Computed values

At the r2SCAN+rVV10 level, the band of the umbrella of CH3 bonded to Si (3 modes per cell) at the reacting site after the step O-H* + SiMe3Cl → O-SiMe3* + HCl on a-SiO₂ (4.1 OH/nm²) (cell covering 1.5 square nanometres) (remark: such values missed their lab check in r2SCAN+rVV10; one small patch, and a learned potential made the glass; the product may have lower forms) shows a harmonic vibrational frequency of the band's lowest mode of 1258 cm⁻¹, a harmonic wave number of the uppermost mode in the band of 1280 cm⁻¹, a harmonic frequency (E ⊥ surface) of 1272 cm⁻¹ and an infrared absorption wavenumber (harmonic approx., in-plane field) of 1266 cm⁻¹.
At the r2SCAN+rVV10 level, the band of the umbrella of CH3 bonded to N (3 modes per cell) at the reacting site after the step O-H* + Hf(NEtMe)4 → O-Hf(NEtMe)3* + HNEtMe on Si(100)-(2×1) with coadsorbed OH and H (one pair per dimer, all OH along one edge of the dimer row) (cell covering 1.2 square nanometres) (remark: the product may have lower forms) shows a harmonic vibrational frequency of the band's lowest mode of 1430 cm⁻¹ and a harmonic wave number of the uppermost mode in the band of 1443 cm⁻¹.